Calculated properties

We ran LDA on a 2D sheet of ordered MoSe0.5Te1.5 (Pm) (1-layer slab) (remark: doubtful) and found that its workfunction is 4.66 eV.
Measurements on YB6 (Pm-3m) find a work function of 2.22 eV (extrapolated to 0 K; increases linearly with temperature, thermionic emission). When the (110) surface of YB6 (Pm-3m) (14.4 Å film) is calculated with LDA, the workfunction is 5.44 eV.